DFT results

crystal, space group, system, functional, computed widest gap near the Fermi level [eV], computed gap between filled and empty levels [eV], measured
cadmium zinc telluride CdZnTe2, P-4m2, -, DFT (LDA), 0.828, 0.828, -
corundum-type In2O3, R-3c, "neutral V_O defect, 40-atom cell", r2SCAN+D3(BJ)-ATM, 1.415, 1.415, "undoped In2O3 (corundum (α), R-3c): optical gap 3.7 eV"